Simulation summary

AlN(101̄0) with NH₂ and H coadsorbed one per site on all first-layer Al and N atoms respectively, those unreacted N-H bonds that were held in place (11 per cell) around the step N-H* + Hf(NEtMe)4 → N-Hf(NEtMe)3* + HNEtMe, 0.9 nm² cell | finite-field PBEsol (remark: not checked against measurements; each bond is taken as a local mode) | combined infrared band strength of their stretches prior to the step, for polarisation normal to the surface 118 km/mol